{"compound": "reaction SiI2CH3* → SiICH3* + I* on Si-terminated ZrSi2(021) (axes c < a < b)", "method": "rev-vdW-DF2", "remark": "not checked against measurements", "reaction energy at infinite separation of the adsorbed species [eV]": -0.82}